crystal & space group & theory & remark & formation energy [eV/atom] \\
\hline
In6AlSb7 & I-4m2 & SOGGA11 & doubtful: it includes the strain energy of another functional's geometry & 0.02 \\